{"formula": "4H-SiC", "sg": "P63mc", "case": "Sc on Si's site next to vanadium (V, which isn't a vacancy) on Si's site, on the quasi-cubic site of Si and the quasi-cubic site of Si, net spin 0 μB at charge 0 and 1 μB at charge -1, in a metastable form at charge 0", "xc": "DD-r²SCAN", "remark": "such barriers missed their lab check, and real ones can be far lower", "classical electron capture barrier at charge 0 from the configuration coordinate diagram [eV]": 1.52, "Marcus-theory energy barrier to electron capture, initial charge 0 [eV]": 1.43, "classical activation energy for hole capture at charge -1, from the CC diagram [eV]": 1.42, "Marcus barrier for hole capture in charge state -1 [eV]": 1.27}
{"formula": "amorphous Si3N4 with 4.3 NH2 and 4.3 NH per nm²", "case": "reaction NH2* + H2S → SH* + NH3 (surface group's replacement), 1.16 nm² cell", "xc": "transition-state theory on rev-vdW-DF2//r²SCAN+rVV10", "remark": "not checked against measurements; a higher saddle may lie on the way; its edge-sharing tetrahedra may be unusually reactive; one patch of a glass that a learned potential made", "base-10 log of the elementary-step rate constant, in s⁻¹, from the adsorbed initial state at 300 °C": 3.2, "base-10 log of the elementary-step rate constant, in s⁻¹, from the adsorbed initial state at 400 °C": 4.4}
{"formula": "TiO2 (anatase, 16 f.u.) with Ti partially replaced by 1 In and 1 Ta", "case": "lowest arrangement found, stress-free, space group Pm, the ideal anatase cell's axes a ≤ b", "xc": "PBEsol on r²SCAN+rVV10 geometries", "remark": "not checked against measurements", "mean Born dynamical charge of tantalum in the a direction [e]": 7.16, "average Z*bb(Ta) [e]": 5.94, "site-averaged BEC of Ta along c [e]": 6.75, "mean Born dynamical charge of oxygen in the a direction [e]": -3.17, "average Z*bb(O) [e]": -3.14, "site-averaged BEC of O along c [e]": -2.76}
{"formula": "wet-etch step in which aqueous HF2⁻ breaks the Ta-O bond of the Ta2O5 cluster model TaO(OH)2-OTaO(OH)2", "case": "2 further explicit waters, etchant at 1 mol/L, a path on which the metal first binds the new group", "xc": "ωB97M-V/C-PCM//B3LYP-D4", "remark": "this method missed its lab check; includes the metal's uptake of water; the metal may hold too few waters; forms with a further bridge, which can be much lower, were left out", "free energy of the pre-reaction complex with respect to the isolated reactants at 25 °C [kJ mol⁻¹]": -86.5, "free-energy difference at 25 °C (first intermediate, with the bond intact and a non-water entering group attached to the metal, minus separated reactants) [kJ mol⁻¹]": -154.3, "G_rel(TS2) at 25 °C (Ta–F bond making, isolated reactants = 0) [kJ mol⁻¹]": -140.4, "Gibbs free energy of the second intermediate (bond intact, new non-water ligand on the metal) relative to the separated reactants at 25 °C [kJ mol⁻¹]": -208.5, "Gibbs energy ΔG of the Ta–O bond-breaking transition state TS3 at 25 °C referenced to infinitely separated reactants [kJ mol⁻¹]": -119.1, "G(product complex) − G(separated reactants) at 25 °C [kJ mol⁻¹]": -152.5}
{"formula": "organosilicate glass (SiCOH) with one methyl group to three Si (modelled as Si30C10O55H30)", "case": "reaction Si-O + H2S → Si-SH + H-O of one molecule with one Si-O bond, at one 1.63 Å bond picked for a low product, with the attacked Si bonded to 3 O and 1 C, and the leaving O to 2 Si at an angle of 151° to the bond", "xc": "PBE0-D3(BJ) on r²SCAN+rVV10 geometries", "remark": "barely checked against measurements; the glass is a bond-switching model; probably about 0.2 eV too low, to judge by coupled cluster on molecules", "energy of the transition state with respect to the separated reactants (free molecule and glass) [eV]": 1.64, "Ea (from the molecule's lowest state next to the bond) [eV]": 1.61}
{"formula": "O-vacancy center near the dielectric/semiconductor interface of HfO2/SiO2/s-Si0.75Ge0.25(001) (strained to Si)", "case": "0.9 Å into the amorphous SiO2 from interface 1, the upper (001) face of Si0.75Ge0.25 against SiO2", "xc": "TASK", "remark": "one site in one model; shallow levels aren't counted", "charge state with the lowest formation energy at every Fermi level in the Si0.75Ge0.25 gap [e]": 0.00}
{"formula": "amorphous In-Ga-Zn oxide (In:Ga:Zn = 5:1:6)", "case": "O atom (bonded to 1 In and 3 Zn; 3.04 Å from the defect) at an O vacancy (charge 0; the missing O was bonded to 2 In and 2 Zn; nearest metals In at 1.6 Å, In at 1.9 Å, Zn at 2.3 Å, Zn at 2.7 Å and Zn at 2.9 Å)", "xc": "HSE06 on r²SCAN geometries", "remark": "such values missed their lab check; a learned potential made the glass", "nuclear quadrupole coupling constant C_Q of ¹⁷O [MHz]": 1.79}
{"formula": "tetragonal (P42/nmc) ZrO2", "case": "clamped to the polar phase's (011) plane at +3% biaxial strain, in its own lowest orientation", "xc": "LDA", "remark": "the same calculation in r2SCAN+rVV10 missed its lab check; the tetragonal cell is distorted, and is tetragonal only on average", "film energy relative to the polar orthorhombic phase (Pca2_1) film [meV per formula unit]": 32.9}
{"formula": "a single Zr adatom on θ-TaN(0001), with a full layer of NH in the places of the next N", "xc": "RPBE", "remark": "the same calculation in r2SCAN+rVV10 missed its lab check on metal adatoms; it has partly or wholly broken a bond of the surface; an idealized termination", "E_ads (vs. isolated atom, negative = bound) [eV]": -6.806}
{"formula": "substitutional N on the O site in amorphous In-Zn-O (In:Zn = 5:1)", "case": "at an O site originally bonded to In at 2.05 Å, In at 2.09 Å, In at 2.09 Å", "xc": "HSE06", "remark": "a learned potential made the glass; not checked against measurements, and a related check on crystals missed; one site in one model; may include the glass's own relaxation; includes a lasting rearrangement of the glass", "(−1/+1) charge transition level above the VBM [eV]": 1.42}
{"formula": "AlCl2(ads) on NiAl(100) with Al termination", "xc": "r²SCAN+rVV10//rev-vdW-DF2", "remark": "the same calculation in rev-vdW-DF2 missed its lab check", "formation energy E_f with respect to solid aluminum and gaseous HCl and H2 [eV]": -3.84}
{"formula": "reaction AlI3* → AlI2* + I* on Al-terminated γ-TiAl(110) precovered with 3.7 CH3CH(CH3)O per nm²", "case": "1.37 nm² cell", "xc": "r²SCAN+rVV10//rev-vdW-DF2", "remark": "the same calculation in rev-vdW-DF2 missed its lab check on clean surfaces' barriers; the surface itself rearranges; the layer rearranges into a higher form than its reference, and a lower one may exist; it may split as it lands; the saddle has no imaginary mode on a rigid slab; the search may have missed a lower arrangement of the layer; the barrier may be too low, as DFT didn't follow the whole path; an earlier saddle may be higher; the slab's lower magnetic state isn't used", "activation energy from the adsorbed reactant [eV]": 0.27}
{"formula": "the reaction SiH3Cl* → SiH3* + Cl* on Si-terminated CoSi2(111) precovered with 3.4 (EtCp) per nm²", "case": "1.49 nm² cell", "xc": "optB88-vdW//rev-vdW-DF2", "remark": "the same calculation in rev-vdW-DF2 missed its lab check on clean surfaces' barriers; the layer has a lower arrangement that the search missed; no saddle, and the path may rise further", "maximum energy along the proposed reaction path, relative to the adsorbed reactant [eV]": 2.19, "highest energy on the proposed pathway, relative to the vapor-phase reactant [eV]": 1.73}
{"formula": "transition state of the gas-phase protolysis Cu(dmap)2 + CH3CH(CH3)OH → Cu(CH3CH(CH3)O)(dmap) + Hdmap", "case": "doublet path; Hdmap: 1-dimethylamino-2-propanol, dmap: 1-dimethylamino-2-propoxide", "xc": "ωB97X-D3(BJ)", "imaginary frequency magnitude [cm-1]": 272, "net Hirshfeld charge on the first reactant moiety [e]": 0.25, "total spin population on the atoms of the first reactant": 1.00}
{"formula": "dissociation of adsorbed MeCp into cyclo[C(CH2)CHCHCHCH]* and H* on Ir(100)", "xc": "RPBE//rev-vdW-DF2", "remark": "not checked against measurements", "reaction energy with each species adsorbed separately [eV]": -0.30}
{"formula": "amorphous phase of In-Ga-Zn-O with 1:2:1 cation stoichiometry", "case": "Ga atom (with a share of the trapped electrons; neighbours O at 1.88, 1.90 and 1.93 Å; nearest metal In at 2.70 Å; 1.42 Å from the defect) at an O vacancy (charge 0; the missing O was bonded to 1 In and 3 Ga; nearest metals Ga at 1.4 Å, In at 2.0 Å, Ga at 2.3 Å, Ga at 2.6 Å and Ga at 3.5 Å)", "xc": "HSE06 on r²SCAN geometries", "remark": "such values missed their lab check; a learned potential made the glass", "⁷¹Ga quadrupole coupling C_Q (eQV_zz/h) [MHz]": 15.6, "electric-field-gradient (EFG) asymmetry η": 0.48}
{"formula": "amorphous phase of In-Ga-Zn-O with 1:1:2 cation stoichiometry", "case": "Zn atom (bonded to 5 O; to 4 O without the defect; 2.23 Å from the defect) at interstitial H (charge -1; as a hydroxyl; nearest metals Zn at 2.2 Å, In at 2.4 Å, Zn at 2.4 Å, Zn at 2.7 Å and Zn at 3.0 Å)", "xc": "LAK on r²SCAN geometries", "remark": "such values missed their lab check; a learned potential made the glass; it may ionize in a larger cell; metals trap two of the electrons, and in HSE06 such forms are almost never as stable as charge +1", "zinc-67 quadrupolar coupling C_Q [MHz]": -6.4}
{"formula": "freestanding (001)-oriented antipolar Pbca Hf0.5Zr0.5O2 thin film with a thickness of 6 cation layers", "case": "indexed on a 10.0 × 5.2 × 5.1 Å cell, Hf and Zr in alternate planes, bare, doped with 1 Si for Hf per 53 Å² cell, dopants in the outermost cation layer", "xc": "one-shot HSE06 on r²SCAN+rVV10 orbitals and geometries", "remark": "not checked against measurements", "E_sol (α-cristobalite in, m-HfO2 out) [eV per Si]": -0.335}
{"formula": "the gas-phase ligand exchange GeH2Cl2 + AlH3 → GeH3Cl + AlH2Cl", "xc": "transition-state theory with Eckart tunneling on r²SCAN-D4//ωB97X-D3(BJ)", "remark": "not checked against measurements; overstated, as the saddle lies below the reactants", "log10 k at 100 °C (high-pressure limit, k in cm³ molecule⁻¹ s⁻¹)": -10.3, "log10 k at 200 °C (high-pressure limit, k in cm³ molecule⁻¹ s⁻¹)": -10.8, "log10 k at 300 °C (high-pressure limit, k in cm³ molecule⁻¹ s⁻¹)": -11.2, "log10 k at 400 °C (high-pressure limit, k in cm³ molecule⁻¹ s⁻¹)": -11.5}
{"formula": "CH3CH2OH(ads) → CH2CH2OH(ads) + H(ads) on acetylacetonate-covered Rh(111) (1.9 ligands/nm²)", "case": "1.57 nm² cell, acac: acetylacetonate", "xc": "r²SCAN+rVV10//rev-vdW-DF2", "remark": "not checked against measurements; the slab's lower magnetic state isn't used", "reaction energy with each species adsorbed separately [eV]": -0.08}
{"formula": "transition state for diffusion of H into the ferromagnetic Co(0001) surface", "case": "the most weakly bound atom of an adsorbed layer of 14.7 H atoms/nm² (7 per cell), with the others left on the surface, between its most stable site on the surface and that up to 2.15 Å deep", "xc": "rev-vdW-DF2", "remark": "the saddle leads to a state with another adatom moved", "max. host atom displacement (combined effect of all H in the cell) [Å]": 0.14, "total strain energy of the substrate in the simulation cell, arising from all its H atoms [eV]": 0.29}
{"formula": "zinc-blende GaAs", "sg": "F-43m", "case": "Cu on Ga's site next to a vacancy of As, charge +1, atom: As with 1 Cu at 2.30 Å and 3 Ga at 2.41 to 2.44 Å, 2.3 Å from the defect", "xc": "PBEsol ΔSCF on r²SCAN geometries", "remark": "such values missed their lab check; one k-point can split like atoms by about 0.3 eV", "As 3d core-level shift relative to the perfect crystal [eV]": -0.25}
{"formula": "O hopping along the coincidence-site interface of Rh(111) with Si-terminated cubic 3C-SiC(111)", "case": "matched at 4:3 surface cells, rotated by 30°, SiC strained by 0.7% and 0.7%", "xc": "PBEsol", "remark": "the same calculation in r2SCAN missed its lab check; an idealized interface", "barrier to interstitial diffusion of O along [-101] [eV]": 1.46, "barrier to interstitial diffusion of O along [1-21] [eV]": 1.46}
{"formula": "HfO4Zr", "sg": "Pc, No. 7", "case": "substitutional gallium impurity at the hafnium site next to a substitutional lanthanum impurity at the zirconium site, polar orthorhombic phase, Hf and Zr in alternate (001) planes, charge -1, spin 1/2, about C1 symmetry, nucleus: O with 1 Hf at 2.12 Å, 1 O at 2.13 Å and 2 Zr at 2.15 to 2.19 Å, with the most spin", "xc": "r²SCAN on HSE06 geometries", "remark": "this charge is never the stable one", "¹⁷O quadrupolar coupling constant CQ [MHz]": -6.85, "net spin within the atom's Voronoi cell [electrons]": 0.478}
{"formula": "amorphous In-Ga mixed oxide with a molar In-to-Ga ratio of 1:2", "case": "O atom (bonded to 1 In and 2 Ga; 3.09 Å from the defect) at an O vacancy (charge +2; the missing O was bonded to 2 In and 1 Ga; nearest metals In at 1.6 Å, Ga at 2.6 Å, In at 2.6 Å, Ga at 3.1 Å and Ga at 3.6 Å)", "xc": "r2SCAN", "remark": "such values missed their lab check; a learned potential made the glass; includes a lasting rearrangement of the glass", "nuclear quadrupole coupling constant C_Q of ¹⁷O [MHz]": 6.20, "electric-field-gradient (EFG) asymmetry η": 0.07}
{"formula": "Si substituting for Co at the coincidence interface of B20 CoSi(001) with Ta-terminated WC-type TaN(0001)", "case": "one antisite atom per 1.54 nm², matched at 8:21 surface cells, rotated by 0°, TaN strained by -0.5% and -1.5%", "xc": "r2SCAN", "remark": "not checked against measurements; an idealized interface, with no sites tried inside the TaN; r2SCAN probably overstates its magnetism; the host has moments that may be an artifact; the interface was relaxed in a higher electronic state; the conductor would break within itself first", "ΔE_seg (free surface) for an antisite atom moving from a bulk CoSi substitutional site onto the CoSi fracture surface, negative if bound [eV]": -2.19}
{"formula": "atomic phosphorus adsorbed on copper (111)", "xc": "optB88-vdW//rev-vdW-DF2", "remark": "the same calculation in rev-vdW-DF2 missed its lab check", "formation energy w.r.t. PH3(g) + H2(g) [eV]": -0.44}
{"formula": "Si", "case": "substitutional platinum atom next to a substitutional sulfur atom, charge 0, spin 1, about C3v symmetry, nucleus: Si with 1 Pt at 2.32 Å and 3 Si at 2.34 to 2.36 Å, 2.32 Å from the atom with the most spin, mean of 3 alike", "xc": "DD-PBE0 on HSE06 geometries", "remark": "the ground state is unsure; sensitive to the k-mesh; rough, as it's sensitive to the k-mesh; the isotropic part lacks core polarization", "isotropic hyperfine interaction with the ²⁹Si nucleus [MHz]": -53.5, "anisotropic ²⁹Si hyperfine constant b (A∥ = a + 2b) [MHz]": -9.00}
{"formula": "N2OSi2", "sg": "Cmc2_1, No. 36", "case": "substitutional fluorine impurity at the oxygen site next to oxygen on the nitrogen site, charge +1, spin 1/2, about C1 symmetry, nucleus: F with 1 Si at 1.66 Å, part of the defect, 2.15 Å from the atom with the most spin", "xc": "r²SCAN on HSE06 geometries", "remark": "this charge is never the stable one; in a test radical the isotropic part was over 25% off the all-electron value", "isotropic part of the fluorine-19 hyperfine coupling [MHz]": 1012, "¹⁹F axial hyperfine parameter (A∥ − a_iso)/2 [MHz]": 144}
{"formula": "MgSe2Zn", "sg": "P-4m2, No. 115", "case": "substitutional platinum impurity at the magnesium site, an ordered alloy", "xc": "r²SCAN+rVV10 with HSE06 band edges", "ZPL energy for hole capture by the -1 charge state [eV]": 1.91, "lattice relaxation energy for hole capture by the -1 charge state [eV]": 0.73, "mean phonon energy of the q → q + 1 hole-capture transition with q = -1 [meV]": 15, "Huang–Rhys factor S (lower bound, hole capture, q = -1)": 47.7, "classical NMP hole-capture barrier (initial charge state -1) [eV]": 0.47, "emission linewidth at room temperature for hole capture by the -1 charge state [eV]": 0.46}
{"formula": "short-circuited TiN(111)/Hf0.5Zr0.5O2(001)/TiN(111) capacitor with a polar Pca2_1 film and Ti-terminated electrodes", "case": "8 cation planes thick, ordered alloy, rock-salt TiN strained to fit the film, abrupt single-domain model, polarization counted from cubic fluorite, with 1/6 O added for each outermost cation at its top interface, polarized away from the top interface", "xc": "LDA on r²SCAN+rVV10 geometries", "remark": "not checked against measurements; the film became distorted at an interface", "out-of-plane electric field in the film (negative when opposite to the polarization) [MV/cm]": -2.3}
{"formula": "adsorbate-free Ru(0001)", "case": "surface Ru atom (bonded to 9 Ru, and to 2 C of the adsorbate; 0.1 Å above the adsorbate-free surface's top heavy atom; one of 2 alike) beside intact adsorbed ZrCp(NMe2)3, coverage 0.99 per nm²", "xc": "PBEsol ΔSCF on r²SCAN+rVV10 geometries", "remark": "its lab check passed, but had no case like this; partly dissociated, with a bond stretched by over 18%", "Ru 3d5/2 core-level binding energy relative to EF (calibrated against one experimental peak) [eV]": 279.73, "ΔBE(Ru 3d5/2) vs. the substrate peak [eV]": -0.27}